DFT results

Ba2Al (space group #189), (10-10)-oriented surface, 22.7 Å film
functional: DFT-LDA
remark: doubtful: it includes the strain energy of another functional's geometry
specific surface energy: 0.66 J m⁻²

Ti2NAs (space group #194), neutral vacant As site, 32-atom cell
functional: r²SCAN
avg. 1NN radial relaxation around the defect (+ outward, − inward): 0.022 Å
maximum atomic displacement in the host lattice: 0.049 Å

ScAuAg, slab cut parallel to the (110) plane, about 7 Å thick
functional: HSE
average DOS within approximately ±0.2 eV of the Fermi level: 0.550 states/eV per atom

Cd8TeSe4S3 (space group #156)
functional: Stillinger-Weber (force field)
incompressibility: 55 GPa